Computed values

Calculations on silver hexachlororhenate (R3̄) with HSE06 yield a calculated smallest direct gap of 2.68 eV. With r²SCAN+rVV10, we obtain for ScAlSiO5 (P21/c) a calculated smallest direct gap of 5.28 eV.